Calculated properties

* α-cristobalite SiO2(101) with 4.9 NH2 per nm², O atom (in O2; bonded to O; accepting an H bond from N) of reacted O3 (split into H2NO (with NH2 from the slab, with no bond to the surface) and O2 (on Si)), coverage 0.61 per nm²: HSE06 ΔSCF on r2SCAN+rVV10 geometries (remark: not checked against measurements; one of several forms of this termination; the surface is metastable, as it has a lower form; other products may be lower; less sure, as electrons probably drifted into a level that the hole pulls down) core-level O 1s binding-energy shift (relative to O bonded to 2 O in gaseous O3) -10.85 eV
* W (space group Im-3m), Ir on W's site: optB86b-vdW on r2SCAN geometries (remark: not checked against measurements) solution energy (against bulk Ir) 0.76 eV
* GaF3(01-12) + 1 GaF3 unit, reaction Ga(OCH3)2* + F* + Si(CH3)3(OCH3)(g) → Ga(OCH3)3* + SiF(CH3)3(g) at the added Ga atom (originally bonded to 6 F), simulation cell with a 2.01 nm² cross-section parallel to the surface: HSE06-D3(BJ)//r2SCAN+rVV10 (remark: not checked against measurements) reaction energy of the ligand's uptake -0.64 eV
* Cl on N's site beside Cl on N's site in free-standing monolayer h-BN: r2SCAN+rVV10 + spin-orbit coupling (remark: the conduction band edge is a weakly bound state; such values missed their lab check) transition level below conduction band (+1/0) 5.69 eV
* SiH3CH3* → CH3* + SiH3* on Co/Si-terminated CoSi(100) with 13.7 Si/nm² preadsorbed, 1.17 nm² of surface per periodic cell: harmonic transition-state theory on rev-vdW-DF2 (remark: this method missed its lab check on clean surfaces' barriers) log10 of the forward rate constant in s⁻¹ (200 °C) -6.5, log10 of the forward rate constant in s⁻¹ (300 °C) -3.4, log10 of the forward rate constant in s⁻¹ (400 °C) -1.2, log10 of the backward rate constant in s⁻¹ (300 °C, per site at unit coverages) -12.1, log10 of the reaction probability per collision from the gas (300 °C) -15.3
* Fe4 cluster on Ag(111), before reaction with the surface: r2SCAN+rVV10 (remark: this method missed its lab check) energy of the heaped or upright form less the flat-lying form 0.15 eV
* ZrO2:Sc (Pca2₁, 12.5% cation-site substitution, 3.12% of O sites vacant for charge balance), (111) layer under equibiaxial strain of 0%, one Zr28Sc4O62 special quasi-random cell, domain-wall-free polarization reversal through the tetragonal phase: r2SCAN+rVV10 (remark: the polar phase is strongly distorted) mean travel of the anions relative to the cations 0.435 Å, effective charge of an anion over its travel -1.98 e
* Co (space group P63/mmc), in tension along [0001], other stresses relaxed: GGA-PBEsol (remark: past the first instability in PBEsol) magnetic moment (per 2-atom cell, at 27.5% tensile strain) 3.5 μB, magnetic moment (per 2-atom cell, at 30% tensile strain) 3.51 μB, magnetic moment (per 2-atom cell, at 32.5% tensile strain) 3.52 μB, magnetic moment (per 2-atom cell, at 35% tensile strain) 3.53 μB
* fluorosilicate glass (SiOF) with 7 atomic percent fluorine (model composition Si36F8O68), reaction Si-O + H2S → Si-SH + H-O of one molecule with one Si-O bond, at one 1.59 Å bond picked as typical, with the attacked Si bonded to 1 F and 3 O, and the leaving O to 2 Si at an angle of 153° to the bond, at the transition state: r2SCAN+rVV10 (remark: the glass is a bond-switching model; the attacked bond doesn't fully break) Bader charge of the attacked Si 3.17 e, Bader charge of the leaving O -1.54 e, Bader charge of the molecule's S -0.55 e, Bader charge of the transferred H 0.62 e
* baddeleyite (zirconia), Cl_O-La_Zr associate, charge -1, spin 1/2, on the O site with 3 Zr at a mean 2.09 Å, about C1 symmetry, nucleus: Zr with 6 O at 2.05 to 2.30 Å and 1 Cl at 2.49 Å, with the most spin: HSE (remark: hardly checked against measurements for such a metal; much of the isotropic part may be the PAW potential's error; the isotropic part is numerically unsure by about 3 MHz; the orbital term is left out, and may be large; the isotropic part lacks core polarization) principal ⁹¹Zr hyperfine value (smallest in size) 42.7 MHz, principal ⁹¹Zr hyperfine value (middle in size) 61.1 MHz, principal ⁹¹Zr hyperfine value (largest in size) 82.5 MHz
* a-InGaZnO (In:Ga:Zn = 5:1:6), O atom (bonded to 2 In and 2 Ga; 3.89 Å from the defect) at an O vacancy (charge +2; the missing O was bonded to 2 In and 2 Zn; nearest metals Zn at 2.1 Å, In at 2.2 Å, In at 2.6 Å, Zn at 2.8 Å and Zn at 3.1 Å): LAK on r2SCAN geometries (remark: such values missed their lab check; a learned potential made the glass) quadrupole coupling C_Q of ¹⁷O 2.63 MHz
* a-InGaZnO (In:Ga:Zn = 1:2:1), O atom (bonded to 1 In and 2 Ga at 1.83 to 2.28 Å), melt-quench model no. 8, without defects: r2SCAN with semicore states (remark: such values missed their lab check; a learned potential made the glass) quadrupole coupling C_Q of ¹⁷O 4.56 MHz
* H2O2-mediated cleavage of the Hf–N bond in aqueous solution (O–O bond preserved, oxidised hafnium nitride surface modelled as a Hf(OH)3-NHHf(OH)3 cluster), with 3 extra explicit water molecules and 1 M etchant, route where the new group first attaches to the metal: PBE0-D3(BJ)/SMD//B3LYP-D4 (remark: this method missed its lab check; the change with temperature is unreliable; the metal has fewer neighbors than in many solids, so may react far more easily than its film; the metal may hold too few waters; ωB97M-V's barriers on metals are below measured ones; forms with a further bridge, which can be much lower, were left out) log10 of the Eyring rate per bond in s⁻¹ (80 °C, 1 mol/L of etchant) 3.4
* Mo(NH)F4_ads + H_ads → Mo(NH)F3_ads + HF_ads on Mo2N(001) (β phase, Mo/N-terminated): RPBE//rev-vdW-DF2 (remark: this method puts whole depositions too far uphill) reaction energy (each species adsorbed separately) 1.00 eV
* gallium nitride, Ca_Ga-Cd_Ga associate, ground-state configuration in each charge state: HSEsol (remark: the spin is unsure; not checked against measurements) lowest principal value of the elastic dipole (positive if it expands the crystal) (charge +1, Fermi level at the valence band top) 20.1 eV, middle principal value of the elastic dipole (positive if it expands the crystal) (charge +1, Fermi level at the valence band top) 24.4 eV, highest principal value of the elastic dipole (positive if it expands the crystal) (charge +1, Fermi level at the valence band top) 30.7 eV
* Ir(CH2CHCH2)(CO)3* dissociation into Ir(CH2CHCH2)(CO)2* and CO* on Ir(100): r2SCAN+rVV10//rev-vdW-DF2 (remark: the same calculation in rev-vdW-DF2 missed its lab check; it probably has a faster way to split) activation barrier from the adsorbed reactant 0.06 eV, energy of the transition state relative to the gas-phase reactant -5.72 eV
* rutile tin dioxide (space group P42/mnm), Ca_Sn defect, charge 0, spin 1, about C2v symmetry, nucleus: Sn with 6 O at 2.06 to 2.07 Å, 3.63 Å from the atom with the most spin, mean of 2 alike: HSE (remark: the isotropic part lacks core polarization) isotropic ¹¹⁹Sn hyperfine coupling a 5.94 MHz, axial ¹¹⁹Sn hyperfine coupling b (A∥ = a + 2b) -0.25 MHz
* single GaSe-type AlSe layer on a single SnS2 layer in parallel orientation and AbC AbbA registry, atomic planes listed from the bottom, A/B/C for anions, layers strained to share one in-plane unit cell: HSE06-D3(BJ) on r2SCAN+rVV10 geometries (remark: not checked against measurements) electrostatic potential step (vacuum above minus below) 58.3 mV
* orthorhombic hafnium oxide (space group Pca21), In_Hf defect, total magnetic moment 1 μB for q = 0 and 0 μB for q = -1: r2SCAN + one-dimensional multiphonon theory with HSE06 coupling (remark: the same atoms are lower as another defect; from an extrapolated curve; such values missed their lab check badly, and real capture can be far faster) direct multiphonon capture cross-section at 300 K (hole capture at charge -1) 3.1e-16 cm²
* ZnO (P63mc) with Ti on 1.39% of the Zn sites (5.9×10²⁰ cm⁻³), periodic array of neutral dopants, at the undoped r2SCAN lattice, no spin-orbit coupling: TASK on r2SCAN geometries (remark: not checked against measurements) mean energy of the second-lowest Ti d level in the conduction band (above the valence band edge) 3.33 eV, bottom of the second-lowest Ti d level in the conduction band (above the valence band edge) 3.32 eV, top of the second-lowest Ti d level in the conduction band (above the valence band edge) 3.39 eV, filling of the second-lowest Ti d level in the conduction band 2 %, share on Ti of the second-lowest Ti d level in the conduction band 79 %
* a-InGaZnO (In:Ga:Zn = 3:1:1), O atom (bonded to 2 In, 1 Ga and 1 Zn; 3.38 Å from the defect) at an O vacancy with one H 2.1 Å away (charge -1; as H on metal; the missing O was bonded to 1 In and 3 Zn; the metals nearest to the vacant site are Zn at 1.6 Å, Zn at 1.9 Å, In at 2.0 Å, Zn at 2.7 Å and Zn at 3.3 Å): HSE06 on r2SCAN geometries (remark: such values missed their lab check; a learned potential made the glass; it may ionize in a larger cell; metals trap two of the electrons, and in HSE06 such forms are almost never as stable as charge +1) quadrupole coupling C_Q of ¹⁷O -2.41 MHz
* InF3(01-12) surface, reaction In* + 3 F* + 3 CH3SH(g) → In vacancy + In(SCH3)3(g) + 3 HF(g) at a top In atom (originally bonded to 6 F), simulation cell with a 1.17 nm² cross-section parallel to the surface: RPBE//r2SCAN+rVV10 (remark: r2SCAN+rVV10 missed its lab check on which materials etch) overall reaction energy per atom removed 2.56 eV
* zinc-blende ZnSe (space group F-43m), P on Se's site, charge -1, no free-carrier scattering, 1e20 defects/cm³: HSE06 (partly with r2SCAN force constants) + T-matrix and Boltzmann transport (remark: the same calculation in r2SCAN missed its lab check on dopants that give free carriers) lattice thermal conductivity at 300 K (with only the defect's mass change) 16.6 W/(m K)
* monoclinic (P21/c) HfO2 with Tm on 6.25% of the cation sites and compensating vacancies on 1.56% of the O sites, stress-free, one quasi-random Hf30Tm2O63 cell: r2SCAN+rVV10 (remark: not checked against measurements) energy relative to the polar Pca21 phase -36.1 meV per formula unit